First-principles data

## rearranged bare β-Si$_3$N$_4$(0001) after hydrogen adsorption to a coverage of 2.7 nm⁻², 1.50 nm² surface cell
r²SCAN+rVV10 results
energy of the highest occupied electronic state in the slab's upper half, with the vacuum level at zero: -5.78 eV
conduction band minimum of the slab's upper half relative to vacuum: -2.55 eV

## otherwise clean AlAs(110), reaction Cl* + H* → HCl(g) (recombinative desorption) at two top atoms that face each other across a trough (Al-Cl and As-H), 1.36 nm² supercell
rev-vdW-DF2//r²SCAN+rVV10 results
remark: not checked against measurements
reaction energy to the separated products: 1.41 eV

## amorphous multicomponent oxide with In, Ga and Zn cations in a mole ratio of 3:2:1, O atom (bonded to 2 In and 2 Ga; 3.25 Å from the defect) at interstitial H (charge +1; as a hydroxyl; nearest metals Ga at 2.3 Å, Zn at 2.5 Å, Ga at 2.7 Å, In at 2.7 Å and Ga at 3.0 Å)
LAK on r²SCAN geometries results
remark: such values missed their lab check; a learned potential made the glass
oxygen-17 quadrupolar coupling C_Q: 2.61 MHz

## single Na atom adsorbed on Au(100)
transition-state theory on RPBE with r²SCAN+rVV10's prefactor results
remark: the same calculation in r2SCAN+rVV10 missed its lab check on barriers; the prefactor is assumed, and may be tenfold off
rate constant k$_{ex}$(25 °C) per path for exchange with a surface atom: 100000 s⁻¹
rate constant k$_{ex}$(100 °C) per path for exchange with a surface atom: 3.2e+06 s⁻¹
rate constant k$_{ex}$(250 °C) per path for exchange with a surface atom: 1.6e+08 s⁻¹
rate constant k$_{ex}$(400 °C) per path for exchange with a surface atom: 1.4e+09 s⁻¹

## pristine Ru(0001), band of the rock of CH3 bonded to Ga (the higher in wavenumber of 2 such; one mode per cell) at the reacting site after the step GaMe3 → GaMe2* + Me*, cell area 1.0 nm²
r²SCAN+rVV10 results
remark: not checked against measurements; the product may have lower forms
absolute IR intensity A per cell (E-field perpendicular to the surface): 31 km/mol

## wurtzite GaN co-doped with Zn (8.33% of cation sites) and Hf (8.33% of cation sites), film orientation (0001), +2% biaxial strain, Ga$_{40}$Zn$_4$Hf$_4$N$_{48}$ simulation cell, one quasi-random structure
DFT (LDA) results
remark: not checked against measurements
c-axis longitudinal speed of sound under open-circuit conditions: 7.01 km s⁻¹

## gas-phase dissociative ionization e⁻ + GeCl(NMe2)2 → GeCl(NMe2) + NMe2⁺ (rearranged) + 2 e⁻
B2GP-PLYP-D3(BJ)//ωB97X-D3(BJ) results
remark: not checked against measurements
0 K thermochemical limit for the reaction: 6.68 eV

## cubic InAl$_3$P$_4$ (P-43m, No. 215), Rh-for-Al substitution (Rh$_{Al}$), atomically ordered alloy
hybrid DFT (HSE06) results
emission FWHM at 300 K for hole capture in charge state -1: 0.26 eV

## the reaction Ni(PF3)* → Ni* + PF3* on Ni/Si-terminated NiSi(010) (axes b < a < c)
r²SCAN+rVV10//rev-vdW-DF2 results
remark: this method puts whole depositions too far uphill
energy change of the surface reaction, each species adsorbed on its own: 0.52 eV

## a single Co adatom on Cu(111) with W in a quarter of its top layer
RPBE results
remark: not checked against measurements; the adatom is metastable, as it's lower once it enters or rearranges the surface; it may sink or react before it hops; functionals disagree on its spin; the added element's arrangement is assumed
activation energy for adatom hopping along the easiest direction: 0.290 eV
adatom–surface atom exchange barrier, E$_{ex}$: 0.673 eV

## amorphous Ga-Zn-O with Ga:Zn = 5:1, O atom (bonded to 3 Ga; 2.80 Å from the defect) at an O vacancy (charge 0; the missing O was bonded to 2 Ga and 1 Zn; nearest metals Ga at 1.2 Å, Ga at 1.6 Å, Zn at 2.5 Å, Ga at 3.1 Å and Ga at 3.3 Å)
DFT (r2SCAN) results
remark: such values missed their lab check; a learned potential made the glass
oxygen-17 quadrupolar coupling C_Q: 6.27 MHz
asymmetry parameter η of the electric field gradient tensor: 0.27

## protonolysis channel of the gas-phase AlF$_3$ + CH$_3$C(O)OH reaction leading to Al(CH$_3$C(O)O)F$_2$ + HF
CCSD(T)//ωB97X-D3(BJ) results
remark: the same calculation in ωB97M-V missed its lab check on activation energies; the saddle lies below the separated products
H(TS) − H(separated reactants) at 298 K on the singlet (S = 0) surface: -54.7 kJ/mol

## cubic hafnium carbide (Fm-3m, No. 225), Si diffusing by the vacancy mechanism, occupying the C lattice site, associated with a missing C atom
DFT (r2SCAN) results
magnetic moment of Si in the lowest-energy state: 0 μ_B
defect relaxation volume in the ground state: 12.3 Å³
nearest silicon-hafnium separation in the lowest-energy state: 2.46 Å

## Si–Ge oxidation by HO$_2$⁻(aq) in SiGe modeled as the SiF$_3$-Ge(SiH$_3$)$_3$ cluster, multistep oxidation in 1 M etchant with 3 extra explicit solvent waters
ωB97M-V/SMD//B3LYP-D4 results
remark: this method missed its lab check
relative electronic energy of the pre-reactive complex (separated reactants set to zero): -33.2 kJ/mol
electronic energy of the adduct intermediate relative to the separated reactants: -128.4 kJ/mol
electronic energy of transition state 2 with respect to the isolated reactants, Ge-O formation, Si-Ge cleavage, O-O cleavage and H transfer: -79.8 kJ/mol
electronic energy of the post-reaction complex with respect to the separated reactants: -582.8 kJ/mol

## diamond cubic silicon (Fd-3m, No. 227), Li in an interstitial position paired with an Au substitutional (Li$_{i}$–Au$_{Si}$), charge -1, spin 1/2, about C1 symmetry, nucleus: Au with 4 Si at 2.35 to 2.44 Å and 1 Li at 2.44 Å, part of the defect, 2.44 Å from the atom with the most spin
PBEsol on HSE06 geometries results
Voronoi spin population of the atom: 0.153 electrons

## gaseous Pt(CO)2(PMe3)⁺, doublet, cation of: dicarbonyl(trimethylphosphine)platinum
ωB97X-D3(BJ) results
Pt–C interatomic distance (central atom to ligand): 1.957 Å
Pt–P separation: 2.301 Å
∠C–Pt–C: 165 degrees
smallest C–Pt–P bond angle: 96 degrees
largest ∠C–Pt–P: 99 degrees

## amorphous Al$_2$O$_3$ with 7.2 OH groups/nm², surface O atom (bonded to Al, and to Ti of the adsorbate; 0.1 Å below the adsorbate-free surface's top heavy atom) beside the adsorbed product of the step O-H* + TiCl4 → O-TiCl3* + HCl, adsorption density 0.90 nm⁻²
r²SCAN ΔSCF on r²SCAN+rVV10 geometries results
remark: its lab check passed, but had no case like this; one small patch, and a learned potential made the glass; the surface is metastable, as it has a lower form; the product may have lower forms
O 1s binding energy (referenced to the vacuum level of the adsorbate-free surface, calibrated to one measured line): 536.01 eV
E$_B$(O 1s) − E$_B$(substrate O 1s): -0.02 eV
initial-state contribution to the O 1s core-level shift relative to the substrate peak: 0.58 eV
final-state relaxation term in BE(O 1s) − BE(substrate O 1s): -0.60 eV

## amorphous In-Ga-O with In:Ga = 2:1, O atom (neighbours Ga at 1.82 Å (which has 4 O), In at 2.15 Å (6 O), In at 2.16 Å (6 O), In at 2.56 Å (6 O)), pristine structure from quench run 5, 1 eV line broadening, absolute energy scale set by the measured peak of ZnO
LAK with a full core hole on r²SCAN geometries results
remark: not checked against measurements; a learned potential made the glass
O K-edge σ$_{abs}$ at peak 1 of 3: 1.07 Mb
cross section at the 2nd of 3 maxima in the O K-edge NEXAFS: 0.66 Mb
O K-edge XANES intensity at the top of peak 3 of 3 (as a cross section): 0.83 Mb

## zinc-blende gallium phosphide (F-43m, No. 216), H in an interstitial position paired with a N-for-P substitution (H$_{i}$–N$_{P}$), +1 charge state, C_3v configuration
PBEsol at r²SCAN's lattice results
defect bond length d_N-H from a single-k-point calculation in the 64-site supercell: 1.038 Å

## amorphous In2O3, O atom (neighbours In at 2.08 Å (which has 5 O), In at 2.16 Å (5 O), In at 2.23 Å (5 O), In at 2.24 Å (4 O); 2.61 Å from the defect) at an O vacancy (charge 0; the missing O was bonded to 4 In; nearest metals In at 1.7 Å, In at 2.0 Å, In at 2.3 Å, In at 2.7 Å and In at 3.4 Å), 1 eV broadening, energy scale calibrated to ZnO's measured peak
r²SCAN with half a core hole results
remark: not checked against measurements; a learned potential made the glass
O K-edge σ$_{abs}$ at peak 1 of 3: 1.33 Mb
cross section at the 2nd of 3 maxima in the O K-edge NEXAFS: 0.85 Mb
O K-edge XANES intensity at the top of peak 3 of 3 (as a cross section): 0.47 Mb

## hydroxylated m-HfO$_2$(-111) with 2.3 terminal and 2.3 bridging OH groups per nm², band of the bend of OH bonded to Mo (mixed with the Hf-O stretch of O bonded to Hf and Mo; one mode per cell) at the reacting site after the step O-MoO2Cl* + H2O → O-MoO2(OH)* + HCl (earlier: MoO2Cl2 binds at O-H and loses Cl as HCl), cell area 1.3 nm²
r²SCAN+rVV10 results
remark: such values missed their lab check in r2SCAN+rVV10; the product may have lower forms
harmonic vibrational frequency: 577 cm-1

## MgZnSe2 (P-4m2), P on Se's site, an ordered alloy
r²SCAN+rVV10 with HSE06 band edges results
remark: a charge may not be stable; a further charge may be stable; this method missed its lab check
upper limit of the stable charge-state range: 2 e

## amorphous InGaZnO$_4$ with 6.9 OH/nm², band of the C-C stretch of CH3 bonded to C (mixed with the rock of CH3 bonded to C; the lower in wavenumber of 2 such; 2 modes per cell) at the reacting site after the step O-H* + Si(OEt)4 → O-Si(OEt)3* + EtOH, cell area 1.2 nm²
rev-vdW-DF2 results
remark: not checked against measurements; one small patch, and a learned potential made the glass; the product may have lower forms
absolute IR intensity A per cell (E-field perpendicular to the surface): 2.0 km/mol

## Mn substituting for Co at the coincidence interface of Si-terminated CoSi2(111) with Ta-terminated WC-type TaN(0001), one solute atom per 0.86 nm², matched at 7:12 surface cells, rotated by 10.9°, TaN strained by -2.2% and -2.2%
RPBE results
remark: the same calculation in r2SCAN missed its lab check; an idealized interface, with no sites tried inside the TaN; the conductor would break within itself first
ΔW$_{sep}$ per solute atom (Rice-Wang), solute on the CoSi$_2$ fracture surface, negative for embrittlement: 0.52 eV